First-principles data

r2SCAN+rVV10 predicts that BiIn7K2 in P-4m2 has a computed bandgap of 0.0 eV.